Computed values

| Compound | Case | Method | Remark | Quadrupole interaction constant C_Q of the ⁷¹Ga nucleus [MHz] |
|---|---|---|---|---|
| amorphous InGaZnO4 with a low mass density of 5.24 g cm⁻³ | Ga atom (bonded to 4 O; 3.68 Å from the defect) at interstitial H (charge -1; as H on metal; nearest metals Zn at 1.6 Å, Zn at 1.8 Å, Zn at 3.3 Å, Ga at 3.4 Å and Ga at 3.7 Å) | HSE06 on r2SCAN geometries | such values missed their lab check; a learned potential made the glass; usually not the lowest form at this charge | -11.0 |